CaAl₄ (space group I4/mmm, tetragonal), monocrystalline, zero surface specularity, mean over crystallographic orientations
functional: RPBE + a Boltzmann size-effect model
remark: not checked against measurements; its bulk resistivity comes from a calculation that missed its lab check
thin-film resistivity at 295 K (5 nm thick): 55.6 μΩ cm
thin-film resistivity at 295 K (10 nm thick): 43.7 μΩ cm
thin-film resistivity at 295 K (20 nm thick): 37.4 μΩ cm
thin-film resistivity at 295 K (50 nm thick): 33.7 μΩ cm

MFM capacitor at 0 V (ferroelectric: tetragonal P4mm BaTiO₃ (001), both electrodes: Cr (001)), 17 cation planes thick, ending in BaO, bcc Cr strained to fit the film, abrupt single-domain model, polarity named as it started
functional: HSE06 band edges on the r2SCAN+rVV10 line-up
remark: this method missed its lab check; the film lost most of its polarization as it relaxed; carriers spilled into the film in r2SCAN+rVV10, so barriers and fields reflect a pinned band edge, not the interface; rough, as the potential in the film isn't linear
electron barrier (interface that the polarization points away from): -0.06 eV
electron barrier (interface that the polarization points toward): -0.08 eV
hole barrier (interface that the polarization points away from): 3.32 eV
hole barrier (interface that the polarization points toward): 3.33 eV

IGZO (InGaZnO₄) (space group P2/m, monoclinic), point defect Nᵢ, Ga and Zn ordered in rows, charge +2, spin 1/2, about Cs symmetry, nucleus: In with 6 O at 2.10 to 2.39 Å, 3.07 Å from the atom with the most spin, mean of 2 alike
functional: DD-PBE0 on HSE06 geometries
remark: the isotropic part lacks core polarization
isotropic ¹¹⁵In hyperfine coupling a: 50.1 MHz
axial ¹¹⁵In hyperfine coupling b (A∥ = a + 2b): 3.18 MHz

a-SiO₂ (1 OH per 6 Si, Si₃₆O₇₅H₆ supercell), reaction Si-O + NH3 → Si-NH2 + H-O of one molecule with one Si-O bond, for the bond with the lowest-lying transition state identified
functional: r2SCAN+rVV10
remark: barely checked against measurements; the glass is a bond-switching model; probably about 0.2 eV too low, to judge by coupled cluster on molecules
activation barrier (from the molecule's lowest state beside the bond): 0.78 eV

alpha-quartz silicon dioxide (space group P3₂21, trigonal), point defect Re_Si, total magnetic moment 1 μB for q = 0 and 2 μB for q = -1, metastable configuration at q = -1
functional: DD-r2SCAN
remark: a lower electronic state was found; from an extrapolated curve; such barriers missed their lab check, and real ones can be far lower
classical capture barrier from the configuration-coordinate curves (electron capture at charge 0): 0.39 eV

surface reaction CpAl(N(CH₃)₂)2(ads) → CpAl(N(CH₃)₂)(ads) + N(CH₃)₂(ads) on Al/Co-terminated CoAl(110)
functional: rev-vdW-DF2
Al-N distance in the transition state (breaking bond): 2.39 Å
magnitude of the transition state's imaginary frequency (rigid slab): 199 cm-1
net Bader charge on the adsorbate in the transition state: -0.94 e
zero-point correction to the forward barrier: -0.06 eV

the reaction Al(CH3)2* → Al(CH3)* + CH3* on Mo(111)
functional: harmonic transition-state theory on optB88-vdW//rev-vdW-DF2
remark: the same calculation in rev-vdW-DF2 missed its lab check on barriers
log10 of the forward rate constant in s⁻¹ (200 °C): 8.4
log10 of the forward rate constant in s⁻¹ (300 °C): 9.1
log10 of the forward rate constant in s⁻¹ (400 °C): 9.6
log10 of the backward rate constant in s⁻¹ (300 °C, per site at unit coverages): 8.5

W(110) (clean) vs. a-SiO₂ (4.1 OH nm⁻²), initial uptake of (cyclopentadienyl)tris(dimethylamido)hafnium after the inhibitor 3-hexyne (100 Pa; a full layer wherever it stays), gas-phase precursor at a pressure of 10 Pa
functional: transition-state theory on rev-vdW-DF2//r2SCAN+rVV10 (no better than guessing on published processes)
remark: this method missed its lab check on sticking probabilities; first steps on ideal surfaces, not a film's selectivity; one patch of a glass that a learned potential made; the slab has a lower form; this approach missed its lab check on selectivity; uptake on W(110) may be too low
log10 of the uptake rate on W(110) over that on SiO2 (150 °C): -34.4
log10 of the uptake rate on W(110) over that on SiO2 (250 °C): -29.9
log10 of the uptake rate on W(110) over that on SiO2 (350 °C): -26.8